Task: estimate the DFT (r2SCAN) result for a substitutionally disordered alloy of V₃Se₃Te (space group C2/m).
Answer: mean magnitude of ms(V) inside atomic spheres 1.96 μ_B

Task: estimate the r2SCAN+U result for a random alloy of ZnVCrO4 (space group I41/a).
Answer: mean magnitude of ms(Cr) inside atomic spheres 2.42 μ_B and mean magnitude of ms(V) inside atomic spheres 1.51 μ_B